## 4H-Ge [P63/mmc], (0001) surface, 19.7 Å film, hydrogen-capped
PBEsol results
distance between the film's outermost nuclei other than H: 17.15 Å
shortest distance between two atoms other than H: 2.447 Å

## hexagonal Ge1 Si1(0001) surface [#194], 6.4 Å film, hydrogen-capped
PBEsol results
distance between the film's outermost nuclei other than H: 3.886 Å
shortest distance between two atoms other than H: 2.341 Å